Sc2WB6 (space group P6/mmm) / PBEsol / resistivity at 300 K: 11 μΩ cm
CaY3 (space group Pmm2) / PBEsol / resistivity at 300 K: 88 μΩ cm
Mo2TaW3 (space group Cmm2) / r2SCAN / resistivity at 300 K: 6 μΩ cm
CaPdP (space group P63/mmc) / PBEsol / resistivity at 300 K: 31 μΩ cm
Ba2GeSnZn2 (space group P-6m2) / PBEsol (remark: doubtful) / resistivity at 300 K: 64 μΩ cm
LaPdSi (space group P63/mmc) / PBEsol / resistivity at 300 K: 57 μΩ cm
AlAuCaSr (space group Amm2), at the lattice parameters of SrCaAuZn / PBEsol / resistivity at 300 K: 35 μΩ cm
CaGePtSi2 (space group I4mm) / r2SCAN / resistivity at 300 K: 29 μΩ cm
Hf2Ta3Rh (space group R-3m) / r2SCAN / resistivity at 300 K: 21 μΩ cm
GaHfSc2 (space group P4/mmm) / r2SCAN / resistivity at 300 K: 46 μΩ cm
AgAl2Ru3Ti2 (space group P4/mmm) / PBEsol / resistivity at 300 K: 17 μΩ cm
cubic Laves phase Pd2Sr / PBEsol / resistivity at 300 K: 25 μΩ cm
ScTiIr (space group P-62m) / r2SCAN (remark: doubtful) / resistivity at 300 K: 184 μΩ cm
Zn3Al (space group R-3m) / PBEsol / resistivity at 300 K: 5 μΩ cm
Cu2Si (space group R-3m) / PBEsol / resistivity at 300 K: 11 μΩ cm
CaSiZn (space group C2/m), at the lattice parameters of CaZnAl / PBEsol / resistivity at 300 K: 47 μΩ cm
MgSc2Zn (space group Fm-3m) / r2SCAN (remark: doubtful: two programs disagree under PBEsol) / resistivity at 300 K: 44 μΩ cm
Hf4RuAlC2 (space group P-6m2) / r2SCAN / resistivity at 300 K: 67 μΩ cm
Mo2Ta3Ti (space group P4/mmm) / PBEsol / resistivity at 300 K: 23 μΩ cm
Ag3Ir (space group Pm-3m) / r2SCAN / resistivity at 300 K: 8 μΩ cm
BaLaSi2Ge2 (space group P-3m1), on the lattice of BaLaAl2Ge2 / PBEsol / resistivity at 300 K: 59 μΩ cm
MoCu (space group P21/m), on the lattice of MoAg / r2SCAN / resistivity at 300 K: 29 μΩ cm
InNb6Ta (space group Pm-3) / PBEsol / resistivity at 300 K: 64 μΩ cm
Ge2LaTa2 (space group I4/mmm) / PBEsol / resistivity at 300 K: 15 μΩ cm